First-principles data

* orthorhombic Mg2Pb4S5Se in Pmm2: MACE-MPA-0 (machine-learned potential) mean atomic volume 24.7 Å³ per atom
* cubic Ti3AlC in Pm-3m: LDA mean atomic volume 13.9 Å³ per atom
* tetragonal CaCdSi in P4/nmm: LDA mean atomic volume 21.9 Å³ per atom
* rhombohedral SnCd4Se2Te3 in R3m: PBEsol mean atomic volume 25.7 Å³ per atom
* tetragonal Li4OBr2 in I4/mmm: LDA mean atomic volume 13.9 Å³ per atom
* LiAgTe in F-43m: HSE06 mean atomic volume 24.0 Å³ per atom
* orthorhombic InGaAl3As5 in Imm2: SevenNet-0 (machine-learned potential) mean atomic volume 24.7 Å³ per atom
* tetragonal RuO4 in I-42m, at 3 GPa: r²SCAN+D3(BJ) mean atomic volume 13.1 Å³ per atom